compound, space group, case, functional, calculated band gap [eV]
TeSe₂, No. 12, "two-dimensional (2D) nanosheet, 2-layer stack", GW (G0W0 from r2SCAN), 1.79
Pd8AuSn2, C2/m, "(110) surface, 7.8 Å film", HSE, 0.00
SrPdCuAsSb, No. 129, "(100) surface, slab thickness = 9.0 Å", HSE, 0.00
CuGaSn, No. 166, "(101̄1) surface, slab thickness = 11.0 Å", HSE, 0.00